DFT results

| Compound | Space group | Functional | Bulk modulus [GPa] |
|---|---|---|---|
| CeCuSi | P6$_3$/mmc, No. 194 | r2SCAN meta-GGA | 79 |
| V2FeRh3 | Cmmm | r2SCAN meta-GGA | 219 |
| Ni2PtAl3 | P-3m1 | r2SCAN meta-GGA | 185 |
| MgInMoF$_6$ | P$\bar{3}$1c, No. 163 | r2SCAN+U | 38 |
| ordered Sr$_{4.5}$Ca$_{0.5}$Si$_3$ | I4/m, No. 87 | r2SCAN meta-GGA | 35 |
| CaMg$_2$Au$_2$Ga$_2$ | R$\bar{3}$m, No. 166 | r2SCAN meta-GGA | 65 |
| LaCo3SiB | P6/mmm | r2SCAN meta-GGA | 174 |
| Ni$_5$GaSb | P4/mmm, No. 123 | r2SCAN meta-GGA | 169 |
| Ca$_2$Zn$_6$Sn | P$\bar{3}$m1, No. 164 | r2SCAN meta-GGA | 59 |
| Ba2GeTe5 | Cm | r2SCAN+rVV10 | 25 |
| TlTcH$_2$Cl$_8$ | C2/m, No. 12 | r2SCAN+rVV10 | 13 |
| HfZr$_2$NiPt$_2$Al$_3$ | Amm2, No. 38 | r2SCAN meta-GGA | 164 |
| CaMg2Cl6·12H2O | R-3 | r2SCAN+rVV10 | 16 |
| La2Co2SnGeC | Cm | r2SCAN meta-GGA | 85 |
| Ag3Zn2Al3 | P-1 | r2SCAN meta-GGA | 96 |
| LaFe$_2$In | Pmma, No. 51 | r2SCAN meta-GGA | 68 |
| Ba$_2$Ca$_3$Pd$_2$ | C2/m, No. 12 | r2SCAN meta-GGA | 20 |
| CaRhAl$_4$Si$_2$ | P4/mmm, No. 123 | r2SCAN meta-GGA | 98 |
| TaNb$_4$Ni$_4$P$_4$ | I4/m, No. 87 | r2SCAN meta-GGA | 231 |
| YScSe$_3$ | C2/m, No. 12 | r2SCAN+rVV10 | 51 |
| Ag$_2$SiSe$_3$ | P2$_1$/c, No. 14 | r2SCAN meta-GGA | 36 |
| TiVB$_4$ | Immm, No. 71 | r2SCAN meta-GGA | 277 |
| La$_2$In$_3$Al$_2$ | C2/m, No. 12 | r2SCAN meta-GGA | 59 |
| YbCd | Pm-3m | r2SCAN meta-GGA | 44 |